Task: estimate the RPBE result for the (0001) surface of rhombohedral AsCuGeS [R3m, #160].
Answer: adsorption energy of C by RPBE 4.04 eV

Task: estimate the RPBE result for the (102) surface of tetragonal As3DyNi4 [P4/mmm, #123].
Answer: adsorption energy of C by RPBE 2.93 eV

Task: estimate the RPBE result for the (10-10) surface of hexagonal Fe6Ge2Si [P-62m, #189] (slab: large).
Answer: adsorption energy of C by RPBE 2.06 eV, adsorption energy of O by RPBE -0.49 eV and adsorption energy of C less that of O by RPBE 2.56 eV

Task: estimate the RPBE result for the (010) surface of orthorhombic In5Ir2Sr [Immm, #71].
Answer: adsorption energy of C by RPBE 2.299 eV, adsorption energy of CH3 by RPBE 0.87 eV and adsorption energy of C less that of CH3 by RPBE 1.43 eV

Q: What does RPBE give for the (301) surface of tetragonal Cu5Pt4 [I4/mmm, #139] (slab: large)?
A: The adsorption energy of C by RPBE is 2.034 eV, the adsorption energy of CH3 by RPBE is 0.65 eV and the adsorption energy of C less that of CH3 by RPBE is 1.38 eV.

Q: What does RPBE give for the (001) surface of orthorhombic GaRh2Y2 [Immm, #71]?
A: The adsorption energy of C by RPBE is 2.47 eV.

Q: What does RPBE give for the (112) surface of CuAu-I ordered In0.5Ga0.5As [P-4m2, #115]?
A: The adsorption energy of C by RPBE is 4.33 eV.

Task: estimate the RPBE result for the (100) surface of tetragonal CaN4Ti3 [I4/mmm, #139].
Answer: adsorption energy of C by RPBE 3.26 eV

Task: estimate the RPBE result for the (0001) surface of rhombohedral Ag2Tb2Zn15 [R-3m, #166] (remark: relaxed again to a volume 8% larger than its try's).
Answer: adsorption energy of C by RPBE 2.31 eV

Q: What does RPBE give for the (001) surface of monoclinic La5Pt4 [C2/m, #12]?
A: The adsorption energy of C by RPBE is 3.232 eV, the adsorption energy of CH3 by RPBE is 0.44 eV and the adsorption energy of C less that of CH3 by RPBE is 2.80 eV.

Task: estimate the RPBE result for the (10-14) surface of rhombohedral O15Sc16 [R-3m, #166].
Answer: adsorption energy of C by RPBE -0.67 eV

Q: What does RPBE give for the (110) surface of InGa7As8 [F-43m]?
A: The adsorption energy of C by RPBE is 4.15 eV.

Task: estimate the RPBE result for the (001) surface of tetragonal LaLiSb [P4/nmm, #129].
Answer: adsorption energy of C by RPBE 3.16 eV

Q: What does RPBE give for the (112) surface of tetragonal ordered InAs0.5P0.5 [P-4m2, #115]?
A: The adsorption energy of C by RPBE is 4.11 eV.

Task: estimate the RPBE result for the (001) surface of monoclinic Lu4MnS7 [C2/m, #12].
Answer: adsorption energy of C by RPBE 3.90 eV

Q: What does RPBE give for the (100) surface of tetragonal N4SrZr3 [I4/mmm, #139]?
A: The adsorption energy of C by RPBE is 2.97 eV.

Q: What does RPBE give for the (110) surface of tetragonal CoGa2Ni [P4/mmm, #123] (slab: large)?
A: The adsorption energy of C by RPBE is 2.829 eV.

Task: estimate the RPBE result for the (110) surface of chalcopyrite silver gallium selenide [I-42d, #122] (remark: relaxed again to a volume 10% larger than its try's).
Answer: adsorption energy of C by RPBE 4.78 eV

Q: What does RPBE give for the (001) surface of tetragonal B8HoRh8Sc [P-4m2, #115]?
A: The adsorption energy of C by RPBE is 2.30 eV.

Q: What does RPBE give for the (010) surface of orthorhombic MgN5Ti4 [Immm, #71]?
A: The adsorption energy of C by RPBE is 3.57 eV.

Q: What does RPBE give for the (110) surface of MoSi2-type PdZr2 [I4/mmm, #139] (slab: large)?
A: The adsorption energy of C by RPBE is 0.11 eV.

Task: estimate the RPBE result for the (11-24) surface of hexagonal CuKTe [P63/mmc, #194].
Answer: adsorption energy of C by RPBE 5.09 eV

Q: What does RPBE give for the (100) surface of cubic NiRh2S4 [Fd-3m, #227]?
A: The adsorption energy of C by RPBE is 3.31 eV.

Task: estimate the RPBE result for the (001) surface of tetragonal Al2BGdOs2 [P4/mmm, #123].
Answer: adsorption energy of C by RPBE 1.88 eV